{"formula": "Cd1 P1 Sb1 Sn1", "sg": "Cc", "case": "silicon-for-antimony substitution (SiSb)", "xc": "the study of a defect (r2SCAN+rVV10, against HSE06's band edges)", "defect's formation energy in mid-gap, under the growth that favours it [eV]": 1.45}
{"formula": "Cd1 Ge2 P4 Zn1", "sg": "I-4", "case": "nitrogen-for-phosphorus substitution (NP)", "xc": "the study of a defect (r2SCAN, against HSE06's band edges)", "defect's formation energy in mid-gap, under the growth that favours it [eV]": 1.80, "defect's formation energy in mid-gap on its cheapest site, under the growth that favours it [eV]": 1.80}
{"formula": "Ag2 Ge1 Hg1 S1 Te3", "sg": "Cm", "case": "interstitial carbon (C_i)", "xc": "the study of a defect (r2SCAN+rVV10, against HSE06's band edges)", "defect's formation energy in mid-gap, under the growth that favours it [eV]": 3.27, "interstitial's formation energy in mid-gap, from its element [eV]": 3.27}
{"formula": "Cd3 Hg2 S4 Se1", "sg": "I-4m2", "case": "copper-for-cadmium substitution (CuCd)", "xc": "the study of a defect (r2SCAN+rVV10, against HSE06's band edges, with one trapped carrier's self-interaction removed)", "defect's formation energy in mid-gap, under the growth that favours it [eV]": 0.51, "defect's formation energy in mid-gap on its cheapest site, under the growth that favours it [eV]": 0.51}
{"formula": "α-Y2Si2O7", "sg": "P-1", "case": "interstitial S", "xc": "the study of a defect (r2SCAN, against HSE06's band edges)", "defect's formation energy in mid-gap, under the growth that favours it [eV]": 3.35, "interstitial's formation energy in mid-gap, from its element [eV]": 3.35}
{"formula": "Al1 As1 Ga1 P1", "sg": "R3m", "case": "interstitial oxygen (O_i)", "xc": "the study of a defect (r2SCAN, against HSE06's band edges)", "defect's formation energy in mid-gap, under the growth that favours it [eV]": 2.42, "interstitial's formation energy in mid-gap, from its element [eV]": -2.20}
{"formula": "beta-FeP4", "sg": "C2/c", "case": "interstitial Be", "xc": "the study of a defect (r2SCAN, against HSE06's band edges)", "defect's formation energy in mid-gap, under the growth that favours it [eV]": 2.39, "interstitial's formation energy in mid-gap, from its element [eV]": 1.65}
{"formula": "ordered Hg0.25Zn0.75O", "sg": "Pmn21", "case": "thallium-for-mercury substitution (TlHg)", "xc": "the study of a defect (r2SCAN, against HSE06's band edges)", "defect's formation energy in mid-gap, under the growth that favours it [eV]": -0.95, "defect's formation energy in mid-gap on its cheapest site, under the growth that favours it [eV]": -0.95}
{"formula": "Zr3N4", "sg": "Pnma", "case": "interstitial Mg", "xc": "the study of a defect (r2SCAN, against HSE06's band edges)", "defect's formation energy in mid-gap, under the growth that favours it [eV]": 2.26, "interstitial's formation energy in mid-gap, from its element [eV]": 0.40}
{"formula": "Be1 Ge1 Sb2", "sg": "I-42d", "case": "interstitial carbon (C_i)", "xc": "the study of a defect (r2SCAN+rVV10, against HSE06's band edges)", "defect's formation energy in mid-gap, under the growth that favours it [eV]": 5.14, "interstitial's formation energy in mid-gap, from its element [eV]": 4.25}
{"formula": "Ag2CdSnSe2S2", "sg": "C2", "case": "Ga on Sn's site", "xc": "the study of a defect (r2SCAN+rVV10, against HSE06's band edges)", "defect's formation energy in mid-gap, under the growth that favours it [eV]": 0.51}
{"formula": "pyrite-type GeN2", "case": "rhodium-for-germanium substitution (RhGe)", "xc": "the study of a defect (r2SCAN, against HSE06's band edges)", "defect's formation energy in mid-gap, under the growth that favours it [eV]": -0.13}